Calculated properties

Crystal  Space group  System  measured  Theory  Remark  Result
InSn  Pmmn  -  InSn (phase not stated): band gap 0 eV (a metal, no gap)  HSE06  -  computed bandgap energy 0.0 eV
La3P2S  P-3m1  neutral La vacancy (next to 3 P and 3 S), 54-atom cell  -  r2SCAN+D4+SOC  doubtful  DOS within ~0.4 eV of EF 0.232 states/eV per atom